{"compound": "Hf3Se5Te3Zr", "space_group": "P3m1", "method": "rVV10", "frequency of the lowest Γ-point optical mode (negative values denote imaginary frequencies) [1/cm]": 14.54}